Simulation summary

Crystal, Symmetry, System, Method, Result
tetragonal Au2 Gd5 Sb1, I4/mcm, 121Sb nuclear gamma resonance (NGR) spectrum, r²SCAN, isomer shift against InSb (Sb) 1.64 mm/s; quadrupole coupling (Sb) -1.08 mm/s; field gradient Vzz (Sb) 2.46 ×10²¹ V/m²; field gradient's asymmetry (Sb) 0.00
orthorhombic Br2 Rb5 Sb2, Cmce, 121Sb nuclear gamma resonance (NGR) spectrum, r²SCAN+rVV10, isomer shift against InSb (Sb) 0.07 mm/s; quadrupole coupling (Sb) 12.83 mm/s; field gradient Vzz (Sb) -29.3 ×10²¹ V/m²; field gradient's asymmetry (Sb) 0.92
orthorhombic Ba4 O8 Sb1 Tl1, Cmmm, 121Sb nuclear gamma resonance (NGR) spectrum, r²SCAN, isomer shift against InSb (Sb) 7.66 mm/s; quadrupole coupling (Sb) 0.05 mm/s; field gradient Vzz (Sb) -0.118 ×10²¹ V/m²; field gradient's asymmetry (Sb) 0.47
tetragonal Sb1 Se4 Sr3, I4/mmm, 121Sb nuclear gamma resonance (NGR) spectrum, r²SCAN+rVV10, isomer shift against InSb (Sb) -6.13 mm/s; quadrupole coupling (Sb) -17.73 mm/s; field gradient Vzz (Sb) 40.4 ×10²¹ V/m²; field gradient's asymmetry (Sb) 0.00
rhombohedral Li4 Sb1 Se8 Y3, R3̄m, 121Sb nuclear gamma resonance (NGR) spectrum, r²SCAN, isomer shift against InSb (Sb) -8.35 mm/s; quadrupole coupling (Sb) 0.83 mm/s; field gradient Vzz (Sb) -1.90 ×10²¹ V/m²; field gradient's asymmetry (Sb) 0.00
monoclinic Ag1 Bi2 Sb1 Te4, P2/m, 121Sb nuclear gamma resonance (NGR) spectrum, r²SCAN+rVV10, isomer shift against InSb (Sb) -4.67 mm/s
double perovskite Ba2YSbO6, Fm-3m, 121Sb Mössbauer spectrum, r²SCAN, isomer shift against InSb (Sb) 8.43 mm/s; quadrupole coupling (Sb) 0.00 mm/s
AuSbF6, P-1, 121Sb Mössbauer spectrum, r²SCAN, isomer shift against InSb (Sb) 9.48 mm/s; quadrupole coupling (Sb) -7.06 mm/s; field gradient Vzz (Sb) 16.1 ×10²¹ V/m²; field gradient's asymmetry (Sb) 0.10
tetragonal As3 Ni4 Sb1 Sr2, P4̄m2, 121Sb nuclear gamma resonance (NGR) spectrum, r²SCAN, isomer shift against InSb (Sb) 0.30 mm/s; quadrupole coupling (Sb) 10.46 mm/s; field gradient Vzz (Sb) -23.8 ×10²¹ V/m²; field gradient's asymmetry (Sb) 0.00
Na4SrSb2, R-3m, 121Sb Mössbauer spectrum, r²SCAN+rVV10, isomer shift against InSb (Sb) 1.35 mm/s; quadrupole coupling (Sb) -0.90 mm/s; field gradient Vzz (Sb) 2.05 ×10²¹ V/m²; field gradient's asymmetry (Sb) 0.00
orthorhombic Br1 O2 Sb1 Sr1, Cmcm, 121Sb nuclear gamma resonance (NGR) spectrum, r²SCAN, isomer shift against InSb (Sb) -3.38 mm/s; quadrupole coupling (Sb) 12.47 mm/s; field gradient Vzz (Sb) -28.4 ×10²¹ V/m²; field gradient's asymmetry (Sb) 0.23
trigonal Cr1 O6 Po1 Sb1, P3̄1c, 121Sb nuclear gamma resonance (NGR) spectrum, r²SCAN, isomer shift against InSb (Sb) 7.65 mm/s; quadrupole coupling (Sb) -1.75 mm/s; field gradient Vzz (Sb) 3.98 ×10²¹ V/m²; field gradient's asymmetry (Sb) 0.01